compound  space group  functional  remark  result
MgAu3Sn  Pmmn  r²SCAN  -  ΔHf -0.28 eV per atom
rhombohedral LaFe  R-3m, No. 166  r2SCAN+rVV10  -  DOS at EF 0.89 per eV per atom
Sc5Mg2Rh2Au  P4/mbm  r²SCAN  metallic, and in good metals electrons carry most of the heat  K/G 2.83; longitudinal acoustic velocity 4.78 km/s; transverse sound velocity 2.34 km/s; vm 2.63 km/s; Debye temperature 284 K; lower limit of lattice thermal conductivity 0.69 W/m-K
Ra4AcMn3O12  R-3m  r2SCAN+U  -  partial DOS of Ra 6d states at EF per eV and Ra atom 0.040; partial DOS of Mn 3d states at EF per eV and Mn atom 0.54; partial DOS of Ac 6d states at EF per eV and Ac atom 0.053; partial DOS of Ac 5f states at EF per eV and Ac atom 0.082; partial DOS of O 2p states at EF per eV and O atom 0.60
Ni3Pt2Ga8  Cmmm  r²SCAN  -  ⟨q_Bader⟩(Ni) -0.47 e; ⟨q_Bader⟩(Pt) -1.27 e; ⟨q_Bader⟩(Ga) 0.49 e
orthorhombic La2Ni8As  Amm2, No. 38  r²SCAN  -  cell volume per atom 14.9 A^3/atom
rhombohedral Ba3CaPdO6  R-3c, No. 167  r²SCAN  -  magnitude of CQ(Ca) 5.75 MHz; highest nuclear quadrupole resonance frequency of calcium 1.23 MHz; EFG Vzz (O) 12.3 ×10²¹ V/m²; asymmetry parameter of the electric field gradient at O 0.06; magnitude of CQ(O) 7.64 MHz; highest nuclear quadrupole resonance frequency of oxygen 2.29 MHz
tetragonal HfTiMnCo  P4mm, No. 99  r²SCAN  -  EFG Vzz (Hf) 0.94 ×10²¹ V/m²; asymmetry parameter of the electric field gradient at Hf 0.00; magnitude of CQ(Hf) 76.4 MHz; highest nuclear quadrupole resonance frequency of hafnium 16.4 MHz; EFG Vzz (Ti) 0.91 ×10²¹ V/m²; asymmetry parameter of the electric field gradient at Ti 0.00
orthorhombic FrY2F7  Cmmm, No. 65  r²SCAN  -  E_above_hull 0.0 meV atom⁻¹; crystal density 4.93 g cm⁻³; energy of formation including the spin-orbit interaction -4.176 eV per atom
Fr2TlEuF6  Fm-3m  r2SCAN shifted to the HSE06 gap  -  direct absorption onset at α = 10 μm⁻¹ 3.39 eV; direct absorption coefficient at 589 nm 0.00 per μm; ideal solar cell efficiency η (thickness L = 0.5 μm, direct absorption) 2.4 %
monoclinic C14H12Cl3N5Os  C2/c, No. 15  r2SCAN+rVV10 shifted to the HSE06 gap  -  refractive index nb at 589 nm 1.90; refractive index (589 nm, 25° from c) 1.94; RI at 589 nm (vibration direction 12° from a) 2.18
YCu3  Pmmn  r²SCAN  -  ⟨V_Bader⟩(Y) 15.9 Å3; ⟨V_Bader⟩(Cu) 16.7 Å3